DFT results

compound	symmetry	system	functional	remark	result
Heusler SnCo2Ti(110) slab	-	thickness t = 6.4 Å	r²SCAN	doubtful	N(E) within ~0.2 eV of EF 0.590 states/eV per atom; spin polarisation in the vicinity of the Fermi level -13.75 %; maximum atom-resolved spin moment 1.196 Bohr magnetons
Cu2Pd5(100) slab	C2/m, no. 12	thickness t = 16.4 Å	GGA-PBE	-	γ_surf 1.49 J/m2
ZrHfCN	P4/mmm, no. 123	-	GGA-PBEsol	-	formation energy -1.52 eV per atom
La2YLuO6	P3m1	-	MACE-MPA-0+D3(BJ) (machine-learned potential)	-	elastic stiffness coefficient c11 186.7 GPa; elastic stiffness coefficient c12 148.7 GPa; elastic stiffness coefficient c13 88.10 GPa; elastic stiffness coefficient c33 156.7 GPa; elastic stiffness coefficient c44 64.64 GPa